[PBEsol with spin–orbit coupling] CdPt2Ca2 [Immm]: electrical resistivity at 300 K = 12.0 μΩ·cm